Calculated properties

We ran r2SCAN on Cs2NaFeCl6 double perovskite in Fm-3m (+1.5% shear strain between [001] and [110]) and found that its net moment is 0.50 μB per atom.